Calculated properties

- Hf3SnO8 (space group #3), missing O atom, atomic position 2e: 0.23, 0.92, 0.33: r2SCAN with HSE06 band edges (remark: further charges may be stable) (2+/0) charge transition level above the VBM 2.77 eV, (2+/0) charge transition level below the CBM 2.73 eV
- Ag6Mo10O33 (space group P-1), F on O's site, site 2i at 0.11 0.67 0.02: HSE (remark: further charges may be stable) (+/0) charge transition level above the VBM 2.64 eV, donor ionization energy (+/0) 0.47 eV